{"compound": "CaNiPdGa2", "space_group": "I-4m2", "method": "r²SCAN", "real part of the dielectric function at 633 nm": -8.3, "imaginary relative permittivity (2nk) at 633 nm": 14}
{"compound": "CsSnBrCl2", "space_group": "I4/mcm", "method": "r²SCAN+rVV10 shifted to the HSE06 gap", "calculated absorption onset relative to the band gap [eV]": 0.04, "threshold energy for direct absorption of 10 per micrometer [eV]": 2.32, "direct absorption coefficient at 589 nm [per μm]": 7.7, "maximum theoretical PV efficiency for a 0.5-micrometer-thick absorber (direct absorption only) [%]": 30.8}
{"compound": "V₈Mo₄Cr", "space_group": "C2/m, #12", "method": "r²SCAN", "Cr-site Vzz [×10²¹ V/m²]": 0.14, "EFG asymmetry parameter η at the Cr site": 0.54, "Cr quadrupolar coupling constant CQ (absolute value) [MHz]": 0.521, "highest Cr NQR frequency [MHz]": 0.273}
{"compound": "InGa₂", "space_group": "P6₃/mmc, #194", "method": "r²SCAN", "n(In 5s) per atom summed over filled states": 1.3, "centroid of the occupied In 5s PDOS (EF = 0) [eV]": -4.07, "n(In 5p) per atom summed over filled states": 1.5, "centroid of the occupied In 5p PDOS (EF = 0) [eV]": -4.14, "n(Ga 4s) per atom summed over filled states": 1.2, "centroid of the occupied Ga 4s PDOS (EF = 0) [eV]": -5.35}
{"compound": "Li₃Y(BO₃)₂", "space_group": "P2₁/c, #14", "method": "r²SCAN", "second-order elastic constant C11 [GPa]": 170, "second-order elastic constant C12 [GPa]": 78.9, "second-order elastic constant C13 [GPa]": 53.5, "second-order elastic constant C22 [GPa]": 116, "second-order elastic constant C23 [GPa]": 51.2, "second-order elastic constant C33 [GPa]": 158}
{"compound": "BaIr3Si7", "space_group": "R-3c", "method": "r²SCAN", "DOS at the Fermi level (SOC included) [per eV per atom]": 0.28}
{"compound": "LaCo₆Si₄", "space_group": "P-6m2, #187", "method": "r²SCAN", "maximum local spin magnetic moment μ_spin within a sphere [μ_B]": 0.94}
{"compound": "C₆H₁₀FNO₄", "space_group": "P-1, #2", "method": "r²SCAN+rVV10 shifted to the HSE06 gap", "long-wavelength refractive index": 1.57, "ion-clamped dielectric constant": 2.47, "optical constant n at 589 nm": 1.59, "long-wavelength birefringence": 0.133, "Δn at 589 nm": 0.143, "Abbe number": 56}
{"compound": "Sr₂AuGa₃Ge₄", "space_group": "P-4m2, #115", "method": "r²SCAN", "strontium 4d density of states at the Fermi energy per eV per strontium atom": 0.15, "gold 5d density of states at the Fermi energy per eV per gold atom": 0.075, "gallium 4s density of states at the Fermi energy per eV per gallium atom": 0.061, "gallium 4p density of states at the Fermi energy per eV per gallium atom": 0.14, "germanium 4s density of states at the Fermi energy per eV per germanium atom": 0.045, "germanium 4p density of states at the Fermi energy per eV per germanium atom": 0.28}
{"compound": "TiPN3", "space_group": "Amm2", "method": "r²SCAN", "n(Ti 3d) per atom summed over filled states": 2.2, "mean energy of the filled titanium 3d states measured from the valence band edge [eV]": -3.62, "n(P 3p) per atom summed over filled states": 1.3, "mean energy of the filled phosphorus 3p states measured from the valence band edge [eV]": -6.46, "n(N 2p) per atom summed over filled states": 4.3, "mean energy of the filled nitrogen 2p states measured from the valence band edge [eV]": -3.69}
{"compound": "K5V3F14", "space_group": "Cccm", "method": "r²SCAN+U", "average K Bader charge [e]": 0.90, "average V Bader charge [e]": 2.12, "average F Bader charge [e]": -0.78}
{"compound": "CaCuSb", "space_group": "P6₃/mmc, #194", "method": "r²SCAN", "ratio of absorption cross-section to particle volume for a small sphere suspended in water at wavelengths of 400 to 700 nm [μm²/μm³]": 13, "ratio of absorption cross-section to particle volume for a small sphere suspended in water at wavelengths of 700 to 1350 nm [μm²/μm³]": 0.31}
{"compound": "La₂PdCu₃Al₄", "space_group": "P-4m2, #115", "method": "r²SCAN", "Pd quadrupolar coupling constant CQ (absolute value) [MHz]": 18.0, "highest Pd NQR frequency [MHz]": 5.40}
{"compound": "In3AlO6", "space_group": "R-3", "method": "r²SCAN", "bulk/shear modulus ratio": 2.31, "longitudinal speed of sound [km s⁻¹]": 6.60, "shear wave velocity [km s⁻¹]": 3.46, "mean acoustic wave velocity [km s⁻¹]": 3.87, "ΘD [K]": 505, "κph,min [W m-1 K-1]": 1.4}
{"compound": "PdAg₆Au₂", "space_group": "C2/m, #12", "method": "r²SCAN", "calculated bandgap energy [eV]": 0.00}
{"compound": "MnSnOCl₂", "space_group": "Cmcm, #63", "method": "r²SCAN+U+rVV10", "O-site Vzz [×10²¹ V/m²]": 4.13, "EFG asymmetry parameter η at the O site": 0.17, "O quadrupolar coupling constant CQ (absolute value) [MHz]": 2.56, "highest O NQR frequency [MHz]": 0.763, "Cl-site Vzz [×10²¹ V/m²]": 1.44, "EFG asymmetry parameter η at the Cl site": 0.20}
{"compound": "Bi₂InS₄", "space_group": "Pbam, #55", "method": "r²SCAN", "average interband ε₂ between 800 and 2500 nm": 5.6}
{"compound": "SbO(AsO₄)", "space_group": "C2/c, #15", "method": "r²SCAN", "second-order elastic constant C46 [GPa]": 10.2}
{"compound": "Cd₂OS", "space_group": "Pnma, #62", "method": "r²SCAN shifted to the HSE06 gap", "long-wavelength refractive index": 2.42, "ion-clamped dielectric constant": 5.86, "optical constant n at 589 nm": 2.59, "long-wavelength birefringence": 0.070, "Δn at 589 nm": 0.221, "threshold energy for direct absorption of 1 per micrometer [eV]": 1.42}
{"compound": "LaRh₂Zn₃", "space_group": "P6/mmm, #191", "method": "r²SCAN", "bandwidth of hyperbolic dispersion [eV]": 0.00, "average interband ε₂ between 800 and 2500 nm": 38}
{"compound": "LaRu2Al10", "space_group": "Cmcm", "method": "r²SCAN", "bulk modulus B [GPa]": 119}
{"compound": "Y2WO6", "space_group": "P2/c", "method": "r²SCAN", "n(Y 4d) per atom summed over filled states": 1.1, "mean energy of the filled yttrium 4d states measured from the valence band edge [eV]": -2.63, "n(W 5d) per atom summed over filled states": 3.0, "mean energy of the filled tungsten 5d states measured from the valence band edge [eV]": -4.14, "n(O 2p) per atom summed over filled states": 4.9, "mean energy of the filled oxygen 2p states measured from the valence band edge [eV]": -2.03}
{"compound": "Pu₂Cl₃F₂", "space_group": "C2/m, #12", "method": "r²SCAN+U", "dNN(Pu–F) [Å]": 2.40, "dNN(Pu–Cl) [Å]": 2.83}
{"compound": "Y₅Ga₂Al", "space_group": "I4/mcm, #140", "method": "r²SCAN", "n(Al 3p) per atom summed over filled states": 2.7, "centroid of the occupied Al 3p PDOS (EF = 0) [eV]": -1.41}
{"compound": "Li₇(NH)₃(NH₂)", "space_group": "Pna2₁, #33", "method": "HSE", "calculated lowest direct bandgap [eV]": 3.83, "calculated Eg^SOC [eV]": 3.83}
{"compound": "Pr2Ni12P7", "space_group": "P-6", "method": "r²SCAN", "interband contribution to ε2 at 3 eV": 10, "interband contribution to ε2 at 5 eV": 7.7}
{"compound": "ScTi5Ru6", "space_group": "Immm", "method": "r²SCAN", "n(Sc 3d) per atom summed over filled states": 1.9, "centroid of the occupied Sc 3d PDOS (EF = 0) [eV]": -2.42, "n(Ti 3d) per atom summed over filled states": 2.7, "centroid of the occupied Ti 3d PDOS (EF = 0) [eV]": -2.47, "n(Ru 4d) per atom summed over filled states": 7.4, "centroid of the occupied Ru 4d PDOS (EF = 0) [eV]": -2.67}
{"compound": "Sr2AuSn6", "space_group": "Amm2", "method": "r²SCAN", "atomic volume [Å³ per atom]": 29.3}
{"compound": "Zr5MnSb2", "space_group": "I4/mcm", "method": "r²SCAN", "atomic volume [Å³ per atom]": 21.5}
{"compound": "ScPt3In2", "space_group": "Cmmm", "method": "r²SCAN", "calculated Eg^SOC [eV]": 0.00}
{"compound": "Ti₃VIn₂C₂", "space_group": "P3m1, #156", "method": "r²SCAN", "average Ti Bader charge [e]": 1.47, "average V Bader charge [e]": 1.20, "average In Bader charge [e]": -0.75, "average C Bader charge [e]": -2.06}
{"compound": "ZrPdPtIn", "space_group": "F-43m, #216", "method": "r²SCAN", "second-order elastic constant C11 [GPa]": 183, "second-order elastic constant C12 [GPa]": 156, "second-order elastic constant C44 [GPa]": 56.5}